Simulation summary

compound; symmetry; case; theory; remark; result
Li8N2Te; I4_1md; N-on-Te antisite defect (N_{Te}), under the most favorable growth conditions for the defect; r2SCAN with HSE06 band edges; -; "ΔEf(q = +1) with the Fermi energy at the VBM 2.20 eV; ΔEf(q = 0) with the Fermi energy at the VBM 2.70 eV; ΔEf(q = -1) with the Fermi energy at the VBM 3.49 eV"
ordered W0.875Mo0.125Se2; P-6m2; Nb dopant on a W site (Nb_{W}), 3k site at (0.83, 0.17, 0.5), growth conditions most favorable to the defect; r2SCAN+rVV10 with HSE06 band edges; -; "ΔEf(q = 0) with the Fermi energy at the VBM 0.32 eV; ΔEf(q = -1) with the Fermi energy at the VBM 0.41 eV"
ScAl3C3; P6_3/mmc; Mg dopant on a Sc site (Mg_{Sc}), under the most favorable growth conditions for the defect; r2SCAN with HSE06 band edges; -; "ΔEf(q = 0) with the Fermi energy at the VBM 0.47 eV; ΔEf(q = -1) with the Fermi energy at the VBM 0.47 eV"
La2Pd2O5; P4_2/m; O self-interstitial (O_{i}), under the most favorable growth conditions for the defect; r2SCAN with HSE06 band edges; further charges may be stable; "ΔEf(q = 0) with the Fermi energy at the VBM 1.67 eV; ΔEf(q = -1) with the Fermi energy at the VBM 3.50 eV; ΔEf(q = -2) with the Fermi energy at the VBM 6.10 eV"
Dy(IO3)3; P2_1/c; S dopant on an O site (S_{O}), Wyckoff 4e, x = 0.37, y = 0.66, z = 0.05, equilibrated with the competing phases the compound would decompose into; r2SCAN with HSE06 band edges; further charges may be stable; "ΔEf(q = +4) with the Fermi energy at the VBM 2.43 eV; ΔEf(q = +3) with the Fermi energy at the VBM 3.95 eV; ΔEf(q = +2) with the Fermi energy at the VBM 5.15 eV; ΔEf(q = 0) with the Fermi energy at the VBM 8.30 eV"
BaAg2MgV2O8; P-3; Al dopant on a Mg site (Al_{Mg}), chemical potential limit: equilibrium with host decomposition phases; r2SCAN with HSE06 band edges; further charges may be stable; "ΔEf(q = +1) with the Fermi energy at the VBM -1.71 eV; ΔEf(q = 0) with the Fermi energy at the VBM 1.66 eV"
Sc2S3; Fddd; N dopant on a S site (N_{S}), Wyck. 32h, x/a = 0.12, y/b = 0.37, z/c = 0.21, allowed chemical potentials that minimize the defect's E_f; r2SCAN with HSE06 band edges; -; "ΔEf(q = +1) with the Fermi energy at the VBM 2.20 eV; ΔEf(q = -1) with the Fermi energy at the VBM 2.61 eV"
YPS; Pnma; interstitial H atom (H_{i}), under the most favorable growth conditions for the defect; r2SCAN with HSE06 band edges; -; "ΔEf(q = +1) with the Fermi energy at the VBM 0.67 eV; ΔEf(q = 0) with the Fermi energy at the VBM 1.55 eV; ΔEf(q = -1) with the Fermi energy at the VBM 2.76 eV"
TlTaS3; Pnma; vanadium dopant on a Ta site, under the most favorable growth conditions for the defect; r2SCAN with HSE06 band edges; further charges may be stable; "ΔEf(q = +2) with the Fermi energy at the VBM -0.21 eV; ΔEf(q = +1) with the Fermi energy at the VBM 0.20 eV; ΔEf(q = 0) with the Fermi energy at the VBM 0.60 eV; ΔEf(q = -1) with the Fermi energy at the VBM 1.12 eV; ΔEf(q = -2) with the Fermi energy at the VBM 2.70 eV"
K6Na3GaSb4; P6_3/mmc; Eu dopant on a Na site (Eu_{Na}), under the most favorable growth conditions for the defect; r2SCAN+rVV10 with HSE06 band edges; -; "ΔEf(q = +1) with the Fermi energy at the VBM -0.36 eV; ΔEf(q = 0) with the Fermi energy at the VBM 0.91 eV; ΔEf(q = -1) with the Fermi energy at the VBM 2.53 eV; ΔEf(q = -2) with the Fermi energy at the VBM 4.09 eV; ΔEf(q = -3) with the Fermi energy at the VBM 5.74 eV; ΔEf(q = -4) with the Fermi energy at the VBM 6.92 eV"
Cd5OS4; I-4m2; missing S atom (v_{S}), Wyckoff 4f, x = 0, y = 0.5, z = 0.05, most favourable chemical potentials for this defect; r2SCAN with HSE06 band edges; further charges may be stable; "ΔEf(q = +2) with the Fermi energy at the VBM -1.39 eV; ΔEf(q = 0) with the Fermi energy at the VBM 1.18 eV"
Ag2PSe3; P2_12_12_1; Br dopant on a Se site (Br_{Se}), Wyck. 4a, frac. coords. 0.24 0.2 0.79, most defect-favoring growth limit; r2SCAN with HSE06 band edges; -; "ΔEf(q = +1) with the Fermi energy at the VBM 0.61 eV; ΔEf(q = -1) with the Fermi energy at the VBM 2.16 eV"